Calculated properties

NbPdTe2 in P21/c, sheet, 1 layer | rVV10 | formation energy: -0.25 eV/atom
η-Ti3N2 | HSE06 (remark: doubtful: it includes the strain energy of another functional's geometry) | formation energy: -1.61 eV/atom
Mg2Zn3SSe4 in R3m | r2SCAN | formation energy: -1.10 eV/atom
CdZn2S2Se in P63mc, #186 | SevenNet-l3i5 (machine-learned potential) | formation energy: -0.71 eV/atom
ZnCdGaNO2 in P21, #4 | HSE06 | formation energy: -1.06 eV/atom
Ag7In3 in C2/m, #12 | HSE06 | formation energy: -0.06 eV/atom
InGa4AlP4Sb2 in Cm | PBEsol | formation energy: -0.21 eV/atom
In2TaNbO8 in C2, #5 | PBEsol | formation energy: -2.36 eV/atom